First-principles data

| compound | symmetry | system | functional | remark | A_iso(⁷⁵As) [MHz] | b(⁷⁵As) (anisotropic hf term, A∥ = a + 2b) [MHz] |
|---|---|---|---|---|---|---|
| zinc-blende GaAs | F-43m, cubic | V_As–Ga_As center, charge 0, spin 1/2, about C1 symmetry, nucleus: As with 4 Ga at 2.45 to 2.47 Å, 4.21 Å from the atom with the most spin | DD-PBE0 on HSE06 geometries | the isotropic part lacks core polarization | 23.5 | 8.31 |
| wurtzite GaN | P63mc | As on N's site next to Fe on Ga's site, charge +1, spin 2, about C3v symmetry, nucleus: As with 1 Fe at 2.30 Å and 3 Ga at 2.32 Å, part of the defect, 2.3 Å from the atom with the most spin | PBEsol on HSE06 geometries | may be spin-contaminated; the isotropic part lacks core polarization; in a test radical the isotropic part was over 25% off the all-electron value | -0.40 | -17.3 |
| 4H-SiC | P6_3mc, hexagonal | complex of a vanadium-on-silicon substitution and an arsenic-on-silicon substitution, 4H polytype, charge +1, spin 1/2, on the hexagonal site of Si and the quasi-cubic site of Si, about Cs symmetry, nucleus: As with 4 C at 1.91 to 1.93 Å, part of the defect, 3.17 Å from the atom with the most spin | PBEsol on HSE06 geometries | the isotropic part lacks core polarization; in a test radical the isotropic part was over 25% off the all-electron value | 247 | 7.13 |